Simulation summary

[r2SCAN+D4] LuLaO2 in R-3m, No. 166, (11-20) slab, slab thickness = 10.1 Å: workfunction = 2.96 eV